Calculated properties

Crystal & Symmetry & System & expt. & Theory & Remark & Calculated direct gap E$_{g}$,dir [eV] \\
\hline
O$_{4}$Tl$_{3}$V & Imm2 & - & - & MN12-SX & - & 3.752 \\
CdF$_{6}$MgRb$_{2}$ & Fm$\bar{3}$m & under biaxial strain of +2.25% in the (001) plane & - & r²SCAN & - & 5.864 \\
O$_{6}$SbScSr$_{2}$ & R$\bar{3}$ & - & - & r2SCAN+D3(BJ)-ATM & - & 4.645 \\
CdS & P3$_{1}$21 & - & CdS (wurtzite, P63mc): band gap = 2.45 eV (direct) & HISS & doubtful: this method may have relaxed the cell to another structure than the given one & 2.574 \\